Calculations on a substrate-free ZrO2 film 5 cation layers thick, cut parallel to the (-111) plane of the monoclinic P21/c crystal (44 Å² surface cell, 4 H2O added to each of the top and bottom faces) with PBEsol on r²SCAN+rVV10 geometries (remark: not checked against measurements) yield an energy with respect to the bulk monoclinic (P21/c) phase and isolated H2O at 0 K of -137.5 meV per cation.
Calculations on a free-standing (001) film of 4 cation layers cut from tetragonal (P42/nmc) Hf0.5Zr0.5O2 (indexed on a 3.6 × 3.6 × 5.2 Å cell, Hf and Zr in alternate planes, with 2 H2O taken up on each face per 26 Å² cell) with LDA on r²SCAN+rVV10 geometries (remark: not checked against measurements; it may have no barrier to the lower form; only metastable) yield an energy with respect to the bulk monoclinic (P21/c) phase and isolated H2O at 0 K of -128.6 meV per cation.
Calculations on a free-standing (001) film of 6 cation layers cut from monoclinic (P21/c) HfO2 (with 4 H2O taken up on each face per 26 Å² cell) with r²SCAN on r²SCAN+rVV10 geometries (remark: not checked against measurements) yield an energy with respect to the bulk monoclinic (P21/c) phase and isolated H2O at 0 K of -259.5 meV per cation.